MgZnO2 (magnesium zinc oxide) [P3m1, trigonal], +1.6% uniaxial strain along [0001] by MACE-MPA-0 (machine-learned potential) → cell volume per atom 12.4 Å³ per atom
MnPS3, freestanding sheet by DFT-HSE06 (remark: not the ground state) → ionization energy 6.39 eV
Cs2Na2Sb2O5 [Cm] by DFT-PBE → lattice parameter a 10.67 Å, unit cell dimension b 6.820 Å, length of lattice vector c 7.829 Å, crystal density 3.710 g/cm³, ⟨d_NN⟩ 2.195 Å, lattice parameter β (conventional cell) 93.08 deg
NaBiZr2O6 (sodium bismuth zirconium oxide) [P4mm, tetragonal] by DFT-r2SCAN → lattice parameter a 5.822 Å, length of lattice vector c 4.250 Å, crystal density 5.884 g/cm³, ⟨d_NN⟩ 2.105 Å
B2 NiAl [Pm-3m], +1% uniaxial strain along [111] by DFT-r2SCAN → calculated band gap 0.00 eV [experimental value: unstrained NiAl (CsCl structure, Pm-3m): band gap 0 eV (metallic, no gap)]
Hf2Zr2C3N [R-3m] by PET-OMat-S (machine-learned potential) → bulk modulus B_0 230 GPa
W5Ge3Si7 [Fmm2, orthorhombic] by PET-MAD-S 1.6 (machine-learned potential) → formation energy -0.16 eV atom⁻¹
Cd4S2TeSe [P1, triclinic] by DFT-r2SCAN → formation energy -0.70 eV atom⁻¹
Hg2TeO3 [Pma2, orthorhombic], at 0.5 GPa by r2SCAN+D3(BJ) → largest O–ligand distance in the first coordination shell 2.193 Å, relative change in volume ΔV/V_0 -2.384 %
InGa2AlO6 (indium gallium aluminum oxide) [Cm, monoclinic], +3% uniaxial strain along [010] by DFT-r2SCAN (remark: doubtful: it includes the strain energy of another functional's geometry) → E_strain 8.675 meV/atom
BN, freestanding sheet, +0.75% biaxial strain in its plane by DFT-HSE06 → CBM depth below vacuum 1.01 eV
PtS2 (platinum sulfide) [Pa-3, cubic] by DFT-PBE (remark: doubtful: it includes the strain energy of another functional's geometry) → E − E(P63mc) 258.5 meV/atom
ScInN2 (scandium indium nitride) [P3m1, trigonal] by DFT-PBE → average ε_∞ 6.819
PbSi2Ge3 [Cm] by PBE+rVV10L → density of electronic states g(E) within roughly 0.4 eV on either side of the Fermi level 0.130 states/eV per atom
Pd5PbSi [R3m], on the lattice of Pd5PbGe by DFT-PBE → density of electronic states g(E) within roughly 0.2 eV on either side of the Fermi level 0.521 states/eV per atom
Ti4C3N [Pm-3m, cubic] by GFN1-xTB (tight binding) → Hill-averaged shear modulus G_H 136.7 GPa, aggregate Young's modulus Y (VRH) 350.0 GPa, C11 450.5 GPa, C12 173.0 GPa, C44 135.3 GPa
AuInSbCl [R3m, rhombohedral], at 1.5 GPa by LAK → cell volume per atom 28.2 Å³ per atom
Ba2TiSnO6 (barium titanium tin oxide) [P4/mmm, tetragonal], +1% biaxial strain in the (001) plane by CHGNet 0.3.0+D3(BJ) (machine-learned potential) → cell volume per atom 13.8 Å³ per atom
Ge3Si7 [R3m, rhombohedral], +1.5% biaxial strain in the (0001) plane by GFN1-xTB (tight binding) → calculated band gap 0.24 eV [experimental value: Si0.70Ge0.30 (alloy, amorphous): optical gap 1.5 eV (film, hydrogenated amorphous alloy)]
intermetallic Li2TlAl [Fm-3m, cubic] by vdW-DF2 → cell volume per atom 20.7 Å³ per atom
GaAl3As4 [Amm2], +1.5% uniaxial strain along [100] by DFT-PBEsol (remark: doubtful: the k-mesh, or the interpolation on it, may be too coarse) → average ε_∞ 10.59
CaMg2Bi2 [P-3m1] by RPBE → Debye temperature from elastic constants 210.6 K
L12 ScPd3 by DFT (LDA) → density of electronic states g(E) within roughly 0.2 eV on either side of the Fermi level 0.709 states/eV per atom, average band velocity magnitude at E_F 3.597 10⁵ m/s
Rb2ScAgCl6 (rubidium scandium silver chloride) [P4/mmm, tetragonal], +3% uniaxial strain along [110], other dimensions held by DFT-PBEsol (remark: doubtful) → electron effective mass 3.68 m_e
KLiTa2O6 (potassium lithium tantalum oxide) [Amm2, orthorhombic] by DFT-PBEsol (remark: doubtful: it includes the strain energy of another functional's geometry) → formation energy -2.70 eV atom⁻¹
InAu7O4 (indium gold oxide) [C2/m, monoclinic] by DFT-HSE06 → calculated min. direct gap 1.624 eV
InB2N2P [P3m1, trigonal] by DFT-PBE (remark: doubtful: the cell is unstable against strain in DFT) → C11 -33.16 GPa, C12 387.2 GPa, C13 88.99 GPa, C33 430.3 GPa, C44 70.55 GPa
BiAlO3 [R3m], at 5 GPa by DFT-PBEsol → hole effective mass (harmonic mean over directions) 1.387 m_e
Y2InN3 [Immm] by DFT-PBEsol (remark: doubtful) → hole effective mass (harmonic mean over directions) 0.618 m_e
GeCr2SiS6 [R3, rhombohedral] by r2SCAN+rVV10 (remark: not the ground state) → formation energy -0.83 eV atom⁻¹
Al2PAs [R3m, rhombohedral], -1.5% biaxial strain in the (0001) plane by PET-OMat-S (machine-learned potential) → E_strain 5.238 meV/atom, avg. in-plane stress (+ = tension) -2.600 GPa
intermetallic SrTiPt2Ga2 [Imm2, orthorhombic], at 0.5 GPa by DFT-PBE → largest Sr–ligand distance in the first coordination shell 3.841 Å, relative change in volume ΔV/V_0 -0.598 %